Computed values

[LDA] Sn3SiGe2 (Imm2), +2% biaxial strain in the (001) plane (remark: doubtful): density of states within about 0.2 eV of the Fermi level = 0.069 states/eV per atom
[AM05] Mn2SeTe (P-6m2), -3.6% uniaxial strain along [0001] (remark: doubtful): density of states within about 0.2 eV of the Fermi level = 0.312 states/eV per atom
[WC] SnAl2Zr (Pmm2), +2% uniaxial strain along [100], other dimensions held: density of states within about 0.2 eV of the Fermi level = 0.441 states/eV per atom
[TPSS] MoW7 (P-4m2), +1% uniaxial strain along [110] (remark: doubtful): density of states within about 0.2 eV of the Fermi level = 0.391 states/eV per atom
[r2SCAN] Nb2AsP (Imm2) (remark: doubtful): density of states within about 0.2 eV of the Fermi level = 0.153 states/eV per atom
[r2SCAN+rVV10] VSiC2 (P63mc), -1.5% uniaxial strain along [1-100]: density of states within about 0.2 eV of the Fermi level = 0.463 states/eV per atom
[PBEsol+SOC] AgW (Cmmm) (remark: doubtful): density of states within about 0.2 eV of the Fermi level = 0.638 states/eV per atom, mean Fermi velocity = 5.379 10⁵ m/s
[LDA] rock-salt ZrN (Fm-3m), +1.5% biaxial strain in the (110) plane: density of states within about 0.2 eV of the Fermi level = 0.333 states/eV per atom, mean Fermi velocity = 10.01 10⁵ m/s
[LDA] BAlSb2 (P3m1): density of states within about 0.2 eV of the Fermi level = 0.075 states/eV per atom
[PBE] AuPO2 (R-3m) (remark: doubtful): density of states within about 0.2 eV of the Fermi level = 0.087 states/eV per atom
[PBEsol] NiTiSi4 (R-3m): density of states within about 0.2 eV of the Fermi level = 0.343 states/eV per atom
[LDA] SnZnTi4N2 (P-6m2), +1% biaxial strain in the (0001) plane, other dimensions held: density of states within about 0.2 eV of the Fermi level = 0.583 states/eV per atom, energy relative to the unstrained cell = 2.494 meV/atom, mean in-plane stress, positive in tension = 3.554 GPa
[WC] Pd6TlBBi (P-6): density of states within about 0.2 eV of the Fermi level = 0.363 states/eV per atom
[PBEsol] CdB2CGe (Ima2), at 9 GPa: density of states within about 0.2 eV of the Fermi level = 0.223 states/eV per atom
[PBE] YBaAs (I4/mmm), -2% biaxial strain in the (110) plane: density of states within about 0.2 eV of the Fermi level = 1.008 states/eV per atom, energy relative to the unstrained cell = 9.187 meV/atom, mean in-plane stress, positive in tension = -2.642 GPa
[r2SCAN] Ru5Nb3MoTi (Pm): density of states within about 0.2 eV of the Fermi level = 0.596 states/eV per atom
[PBE] NiAs-type nickel monoselenide, +2% biaxial strain in the (11-20) plane, other dimensions held: density of states within about 0.2 eV of the Fermi level = 0.626 states/eV per atom
[LDA] Pt3Se4Te2 (P-3m1) (remark: doubtful: the k-mesh, or the interpolation on it, may be too coarse): density of states within about 0.2 eV of the Fermi level = 0.317 states/eV per atom
[PBE+D3(BJ)] InCu2 (Amm2), on the lattice of Ag2In: density of states within about 0.2 eV of the Fermi level = 0.381 states/eV per atom
[PBE] FeSi-type chromium monosilicide: density of states within about 0.2 eV of the Fermi level = 1.036 states/eV per atom
[r2SCAN] Al2Cu3Ni3 (R-3m): density of states within about 0.2 eV of the Fermi level = 0.505 states/eV per atom
[rSCAN] GeZnO2 (P4/nmm): density of states within about 0.2 eV of the Fermi level = 0.134 states/eV per atom
[rev-vdW-DF2] ZrHf4N5 (R-3m): density of states within about 0.2 eV of the Fermi level = 0.299 states/eV per atom
[PBEsol] AlGa2Sb3 (C2/m), -2% biaxial strain in the (001) plane: density of states within about 0.2 eV of the Fermi level = 0.357 states/eV per atom, energy relative to the unstrained cell = 8.455 meV/atom, mean in-plane stress, positive in tension = -2.936 GPa
[WC] YbSi (Cmcm) (remark: doubtful: the average over energy may be far from the value at the Fermi level itself, and can even change the other way): density of states within about 0.2 eV of the Fermi level = 2.870 states/eV per atom
[r2SCAN] NiPt2CoSi4 (Pm), +1.5% biaxial strain in the (001) plane: density of states within about 0.2 eV of the Fermi level = 0.285 states/eV per atom
[PBEsol] Bi2SbTe3 (P-3m1), -0.8% biaxial strain in the (0001) plane: density of states within about 0.2 eV of the Fermi level = 0.577 states/eV per atom, energy relative to the unstrained cell = 0.688 meV/atom, mean in-plane stress, positive in tension = -0.390 GPa
[r2SCAN] Hg2TeS (R-3m): density of states within about 0.2 eV of the Fermi level = 0.474 states/eV per atom, mean Fermi velocity = 5.731 10⁵ m/s
[PBE] Ta2Ti3 (P3m1): density of states within about 0.2 eV of the Fermi level = 1.397 states/eV per atom
[PBE] AlRuLa2O6 (I4/m), +0.5% biaxial strain in the (001) plane: density of states within about 0.2 eV of the Fermi level = 0.424 states/eV per atom, spin polarisation near the Fermi level = -89.46 %, largest spin moment on one atom = 0.684 μB
[PBE] A15 trichromium silicide: density of states within about 0.2 eV of the Fermi level = 0.706 states/eV per atom
[PBEsol] WTiO4 (Cmmm): density of states within about 0.2 eV of the Fermi level = 0.609 states/eV per atom